Calculated properties

1. cubic CdTe (F-43m, no. 216), Shockley partial of 30° character, Burgers vector 1/6⟨112⟩, line along ⟨110⟩, glide plane (111), core structure: shuffle set, without the glide set's core column, dipole array with cores 21 Å apart: DFT-r2SCAN (remark: not checked against measurements; the cell has little or no gap, so it may not be converged) shortest Cd-Te bond length at the Te core 2.75 Å, longest Cd–Te bond length in the Te dislocation core 2.95 Å